trigonal Pb$_{2}$Ag$_{5}$O$_{6}$ (space group P-31m, no. 162), at the r2SCAN equilibrium geometry / r2SCAN with spin–orbit coupling / ρλ along the a axis at constant λ: 42.0 ×10⁻¹⁶ Ω m² / ρλ along the c axis at constant λ: 79.0 ×10⁻¹⁶ Ω m² / ρλ product (constant mean free path, from the direction-averaged conductivity): 49.8 ×10⁻¹⁶ Ω m²
a single Ru adatom on W(110) with Ni in a quarter of its top layer / transition-state theory on r2SCAN+rVV10 (remark: not checked against measurements; the added element's arrangement is assumed) / k$_{hop}$ per path along the easiest direction (T = 25 °C): 0.00056 s⁻¹ / k$_{hop}$ per path along the easiest direction (T = 100 °C): 0.76 s⁻¹ / k$_{hop}$ per path along the easiest direction (T = 250 °C): 2900 s⁻¹ / k$_{hop}$ per path along the easiest direction (T = 400 °C): 280000 s⁻¹